DFT results

- Ti5CuNi2 [I4/mmm]: PBEsol (remark: doubtful: the average over energy may be far from the value at the Fermi level itself, and can even change the other way) density of states within about 0.4 eV of the Fermi level 1.490 states/eV per atom
- TiRuIr2O8 [Imm2]: r²SCAN density of states within about 0.4 eV of the Fermi level 0.452 states/eV per atom, shear modulus (Hill average) 101.5 GPa, Young's modulus (Hill average) 271.5 GPa, energy of mixing from RuIrO4 and TiIrO4 in the I41md structure 17.93 meV/atom, Poisson's ratio (Hill average) 0.338, longitudinal speed of sound in a polycrystal 6.913 km/s
- Heusler NbCo2Al [Fm-3m], Ni substituting for Co, 1 in 16: BEEF-vdW density of states within about 0.4 eV of the Fermi level 0.461 states/eV per atom, spin polarisation near the Fermi level 17.67 %, net spin moment of the cell 15.93 μB, largest spin moment on one atom 1.092 μB
- YCu3Ga2 [P6/mmm], substitutional tin impurity at the gallium site, 1 in every 12 substituted: PBEsol density of states within about 0.4 eV of the Fermi level 0.464 states/eV per atom